Calculated properties

Calculations on a Zn atom (neighbours O at 1.90, 1.98, 2.02 and 2.06 Å; nearest metal Zn at 3.05 Å; 2.55 Å from the defect) at interstitial H (charge +1; as a hydroxyl; nearest metals Zn at 2.5 Å, Zn at 2.6 Å, In at 2.8 Å, Zn at 2.8 Å and Zn at 2.9 Å) in amorphous In-Ga-Zn oxide (In:Ga:Zn = 1:1:2) with r2SCAN meta-GGA (remark: not checked against measurements; a learned potential made the glass; without the cell's charged background, about 0.2 eV higher per unit of positive charge; with the core hole its sign may differ) yield an initial-state chemical shift of the Zn 1s binding energy from its mean in the defect-free film of -0.14 eV and a Zn 1s binding energy shift in the initial-state approximation, relative to the same atom without the defect of 0.44 eV.
With r2SCAN meta-GGA, we obtain for a Zn atom (bonded to 4 O; 3.67 Å from the defect) at interstitial H (charge -1; as H on metal; nearest metals Ga at 1.7 Å, Zn at 1.7 Å, Ga at 3.0 Å, In at 3.3 Å and Ga at 3.4 Å) in a-InGaZnO4 (remark: not checked against measurements; a learned potential made the glass; the structure isn't a minimum in HSE06; usually not the lowest form at this charge; without the cell's charged background, about 0.2 eV higher per unit of positive charge; with the core hole its sign may differ) an initial-state chemical shift of the Zn 1s binding energy from its mean in the defect-free film of -0.01 eV and a Zn 1s binding energy shift in the initial-state approximation, relative to the same atom without the defect of -0.28 eV.
With r2SCAN meta-GGA, we obtain for a Zn atom (bonded to 4 O; 3.81 Å from the defect) at an O vacancy holding two H (charge 0; as two H on metals; the missing O was bonded to 1 Ga and 2 Zn; nearest metals Zn at 1.8 Å, Zn at 1.9 Å, Ga at 2.4 Å, Zn at 3.3 Å and Ga at 3.3 Å) in non-crystalline In–Ga–Zn oxide with [In]:[Ga]:[Zn] = 1:1:4 (remark: not checked against measurements; a learned potential made the glass; with the core hole its sign may differ) an initial-state chemical shift of the Zn 1s binding energy from its mean in the defect-free film of 0.17 eV and a Zn 1s binding energy shift in the initial-state approximation, relative to the same atom without the defect of 0.04 eV.
Calculations on a Zn atom (bonded to 4 O; 2.05 Å from the defect) at an O vacancy (charge +2; the missing O was bonded to 2 In, 1 Ga and 1 Zn; nearest metals Zn at 2.0 Å, Ga at 2.4 Å, In at 2.4 Å, In at 2.4 Å and Zn at 3.2 Å) in amorphous In-Ga-Zn oxide (In:Ga:Zn = 2:1:2) with r2SCAN meta-GGA (remark: not checked against measurements; a learned potential made the glass; includes a lasting rearrangement of the glass; without the cell's charged background, about 0.2 eV higher per unit of positive charge; with the core hole its sign may differ) yield an initial-state chemical shift of the Zn 1s binding energy from its mean in the defect-free film of 0.81 eV and a Zn 1s binding energy shift in the initial-state approximation, relative to the same atom without the defect of 0.40 eV.
With r2SCAN meta-GGA, we obtain for a Zn atom (bonded to 4 O; 2.90 Å from the defect) at interstitial H (charge +1; as a hydroxyl; nearest metals Zn at 2.5 Å, Zn at 2.5 Å, Zn at 2.5 Å, Zn at 2.6 Å and Zn at 2.7 Å) in amorphous InZnO_x (In/Zn = 1/5) (remark: not checked against measurements; a learned potential made the glass; without the cell's charged background, about 0.2 eV higher per unit of positive charge; with the core hole its sign may differ) an initial-state chemical shift of the Zn 1s binding energy from its mean in the defect-free film of 0.30 eV and a Zn 1s binding energy shift in the initial-state approximation, relative to the same atom without the defect of 0.02 eV.
With r2SCAN meta-GGA, we obtain for a Zn atom (bonded to 4 O; 3.95 Å from the defect) at an O vacancy holding one H (charge +1; as H on metal; the missing O was bonded to 1 In, 1 Ga and 2 Zn; nearest metals Zn at 2.0 Å, Zn at 2.0 Å, In at 2.5 Å, Ga at 2.9 Å and Ga at 3.2 Å) in non-crystalline In–Ga–Zn oxide with [In]:[Ga]:[Zn] = 3:1:2 (remark: not checked against measurements; a learned potential made the glass; without the cell's charged background, about 0.2 eV higher per unit of positive charge; with the core hole its sign may differ) an initial-state chemical shift of the Zn 1s binding energy from its mean in the defect-free film of 0.18 eV and a Zn 1s binding energy shift in the initial-state approximation, relative to the same atom without the defect of 0.03 eV.
With r2SCAN meta-GGA, we obtain for a Zn atom (bonded to 4 O; 3.42 Å from the defect) at an O vacancy holding two H (charge 0; as two H on metals; the missing O was bonded to 2 In and 1 Ga; nearest metals Ga at 1.8 Å, In at 2.1 Å, Zn at 3.0 Å, In at 3.2 Å and Zn at 3.4 Å) in non-crystalline In–Ga–Zn oxide with [In]:[Ga]:[Zn] = 5:1:6 (remark: not checked against measurements; a learned potential made the glass; includes a lasting rearrangement of the glass; with the core hole its sign may differ) an initial-state chemical shift of the Zn 1s binding energy from its mean in the defect-free film of 0.17 eV and a Zn 1s binding energy shift in the initial-state approximation, relative to the same atom without the defect of -0.15 eV.
Calculations on a Zn atom (neighbours O at 2.00, 2.05, 2.06, 2.10 and 2.12 Å; nearest metal Ga at 2.96 Å) in amorphous In-Ga-Zn oxide (In:Ga:Zn = 1:3:2) (defect-free, quenched sample 4) with r2SCAN meta-GGA (remark: not checked against measurements; a learned potential made the glass) yield an initial-state chemical shift of the Zn 1s binding energy from its mean in the defect-free film of -0.28 eV.
Calculations on a Zn atom (bonded to 4 O; 2.55 Å from the defect) at an O vacancy holding two H (charge +2; as one H on metal and a hydroxyl; the missing O was bonded to 3 In and 1 Ga; nearest metals Ga at 1.8 Å, In at 2.3 Å, In at 2.3 Å, In at 2.3 Å and In at 3.5 Å) in non-crystalline In–Ga–Zn oxide with [In]:[Ga]:[Zn] = 5:1:3 with r2SCAN meta-GGA (remark: not checked against measurements; a learned potential made the glass; without the cell's charged background, about 0.2 eV higher per unit of positive charge; with the core hole its sign may differ) yield an initial-state chemical shift of the Zn 1s binding energy from its mean in the defect-free film of 0.48 eV and a Zn 1s binding energy shift in the initial-state approximation, relative to the same atom without the defect of 0.17 eV.
Calculations on a Zn atom (bonded to 4 O; 3.31 Å from the defect) at an O vacancy (charge +2; the missing O was bonded to 1 In and 3 Zn; nearest metals Zn at 2.2 Å, In at 2.4 Å, Zn at 2.8 Å, Ga at 3.0 Å and Zn at 3.0 Å) in non-crystalline In–Ga–Zn oxide with [In]:[Ga]:[Zn] = 1:3:6 with r2SCAN meta-GGA (remark: not checked against measurements; a learned potential made the glass; without the cell's charged background, about 0.2 eV higher per unit of positive charge; with the core hole its sign may differ) yield an initial-state chemical shift of the Zn 1s binding energy from its mean in the defect-free film of 0.00 eV and a Zn 1s binding energy shift in the initial-state approximation, relative to the same atom without the defect of 0.04 eV.
With r2SCAN meta-GGA, we obtain for a Zn atom (bonded to 4 O; 2.23 Å from the defect) at an O vacancy (charge +2; the missing O was bonded to 1 In and 3 Zn; nearest metals Zn at 2.0 Å, Zn at 2.2 Å, In at 2.4 Å, Zn at 2.7 Å and Zn at 3.3 Å) in amorphous InZnO_x (In/Zn = 1/2) (remark: not checked against measurements; a learned potential made the glass; includes a lasting rearrangement of the glass; without the cell's charged background, about 0.2 eV higher per unit of positive charge; with the core hole its sign may differ) an initial-state chemical shift of the Zn 1s binding energy from its mean in the defect-free film of 0.12 eV and a Zn 1s binding energy shift in the initial-state approximation, relative to the same atom without the defect of 0.21 eV.
With r2SCAN meta-GGA, we obtain for a Zn atom (bonded to 4 O; to 5 O without the defect; 1.99 Å from the defect) at an O vacancy holding two H (charge +2; as one H on metal and a hydroxyl; the missing O was bonded to 2 In, 1 Ga and 1 Zn; nearest metals Zn at 2.0 Å, Ga at 2.1 Å, In at 2.5 Å, In at 2.9 Å and Ga at 3.2 Å) in amorphous In-Ga-Zn oxide (In:Ga:Zn = 1:2:1) (remark: not checked against measurements; a learned potential made the glass; without the cell's charged background, about 0.2 eV higher per unit of positive charge; with the core hole its sign may differ) an initial-state chemical shift of the Zn 1s binding energy from its mean in the defect-free film of 0.02 eV and a Zn 1s binding energy shift in the initial-state approximation, relative to the same atom without the defect of -0.18 eV.
Calculations on a Zn atom (bonded to 4 O; 3.73 Å from the defect) at an O vacancy holding one H (charge +1; as H on metal; the missing O was bonded to 2 In and 1 Zn; nearest metals Zn at 1.9 Å, In at 1.9 Å, In at 2.1 Å, Zn at 3.4 Å and Zn at 3.5 Å) in amorphous InZnO_x (In/Zn = 1/1) with r2SCAN meta-GGA (remark: not checked against measurements; a learned potential made the glass; without the cell's charged background, about 0.2 eV higher per unit of positive charge; with the core hole its sign may differ) yield an initial-state chemical shift of the Zn 1s binding energy from its mean in the defect-free film of 0.17 eV and a Zn 1s binding energy shift in the initial-state approximation, relative to the same atom without the defect of 0.08 eV.
Calculations on a Zn atom (bonded to 4 O; 2.30 Å from the defect) at an O vacancy (charge 0; the missing O was bonded to 1 In and 3 Zn; nearest metals In at 1.7 Å, Zn at 1.8 Å, Zn at 1.9 Å, Zn at 2.3 Å and Zn at 3.4 Å) in amorphous In-Zn oxide (In:Zn = 1:3) with r2SCAN meta-GGA (remark: not checked against measurements; a learned potential made the glass; with the core hole its sign may differ) yield an initial-state chemical shift of the Zn 1s binding energy from its mean in the defect-free film of 0.23 eV and a Zn 1s binding energy shift in the initial-state approximation, relative to the same atom without the defect of -0.03 eV.
With r2SCAN meta-GGA, we obtain for a Zn atom (bonded to 4 O; 3.47 Å from the defect) at interstitial H (charge -1; as a hydroxyl; nearest metals Zn at 2.5 Å, Zn at 2.6 Å, In at 2.6 Å, In at 2.8 Å and Ga at 2.8 Å) in amorphous In-Ga-Zn oxide (In:Ga:Zn = 2:1:1) (remark: not checked against measurements; a learned potential made the glass; metals trap two of the electrons, and in HSE06 such forms are almost never as stable as charge +1; includes a lasting rearrangement of the glass; without the cell's charged background, about 0.2 eV higher per unit of positive charge; with the core hole its sign may differ) an initial-state chemical shift of the Zn 1s binding energy from its mean in the defect-free film of 0.05 eV and a Zn 1s binding energy shift in the initial-state approximation, relative to the same atom without the defect of -0.05 eV.